compound & case & method & remark & energy of the crystal that it was cut from relative to the bulk monoclinic (P21/c) phase [meV per cation] \\
\hline
Pca2_1 ZrO$_{2}$ (001) slab in vacuum (3 cation layers) & [001] polar axis, 1×2 in-plane supercell, 1 extra O²⁻ on the positive surface and 1 missing from the negative surface per 53 Å² & r2SCAN+rVV10 & not checked against measurements & 34.8 \\
substrate-free ultrathin HfO$_{2}$ film (polar orthorhombic Pmn21 parent phase, (101) orientation, 6 cation layers) & indexed on a 3.4 × 5.1 × 3.8 Å cell, with 1 × (OH⁻ added on the positive face and H⁺ added on the negative face) per 26 Å² cell, faces named by its polarization as cut & LDA on r2SCAN+rVV10 geometries & not checked against measurements & 101.0 \\